Ru2CoAgAl4 (R-3m), neutral Va_Al (14-fold site), supercell size: 32 atoms, reference: pure elements by HSE06 (remark: doubtful: it includes the strain energy of another functional's geometry) -> formation energy 2.70 eV
Al7P3As3Sb (Imm2), neutral Va_As (site 3 of 3), supercell size: 28 atoms, reference: pure elements by r²SCAN -> formation energy 4.39 eV
Ag2SbAlS4 (P1), neutral S vacancy (site 4 of 4), 32-atom cell, from the pure elements by PBEsol -> formation energy 1.46 eV
Pd7BiAs2 (Fmmm), neutral Va_Pd (10-fold site), supercell size: 30 atoms, reference: pure elements by PET-OMat-S (machine-learned potential) (remark: doubtful) -> formation energy 0.58 eV
MgTaIr2 (P4/mmm), neutral Va_Ta, supercell size: 32 atoms, reference: pure elements by r²SCAN -> formation energy 2.02 eV
TlMnAsI6 (P312), neutral Va_I, supercell size: 27 atoms, reference: pure elements by r²SCAN -> formation energy 1.71 eV
BaTeSe (Imm2), neutral Se_Te (4-fold site), supercell size: 36 atoms, reference: pure elements by HSE06 (remark: doubtful: it includes the strain energy of another functional's geometry) -> formation energy 0.29 eV
BaIr (P63/mmc), neutral Ir vacancy (site 2 of 2), 32-atom cell, Ir-rich by PBEsol -> formation energy 1.41 eV
Ca6Mg2N (Fm-3m), neutral Va_N, supercell size: 36 atoms, reference: pure elements by HSE06 (remark: doubtful: it includes the strain energy of another functional's geometry) -> formation energy 2.59 eV
HfPd9Bi2 (P4/mmm), neutral Hf_i, supercell size: 24 atoms, reference: pure elements by r²SCAN -> formation energy 5.80 eV
Y4AlS3 (Cmmm), neutral Va_Al, supercell size: 32 atoms, reference: pure elements by LDA (remark: doubtful: it includes the strain energy of another functional's geometry) -> formation energy 1.13 eV
Sr2ZnGeN (P-1), neutral Va_Zn, supercell size: 30 atoms, reference: pure elements by PET-MAD-S 1.6 (machine-learned potential) -> formation energy -0.07 eV
Nb5SiAs2 (C2/c), neutral As_Si, supercell size: 32 atoms, reference: pure elements by PET-MAD-S 1.6 (machine-learned potential) -> formation energy 0.76 eV
Y2CSe (P6_3/mmc), neutral Va_C, supercell size: 32 atoms, reference: pure elements by r²SCAN -> formation energy 1.77 eV
CsSnGaF6 (P1), neutral Ga_i, supercell size: 27 atoms, reference: pure elements by SevenNet-0 (machine-learned potential) -> formation energy 1.03 eV
Ti2V11 (R-3m), neutral Va_V (6-fold site), V-rich environment, 52 atoms per supercell by r²SCAN -> formation energy 0.76 eV